Compound & Functional & Remark & V_Al formation energy [eV] & SIA formation energy of Al [eV] \\
\hline
Al self-diffusion along the Σ11 (113)[1-10] symmetric tilt grain boundary in fcc Al & PBEsol & the same calculation in r2SCAN missed its lab check & 0.70 & 1.71 \\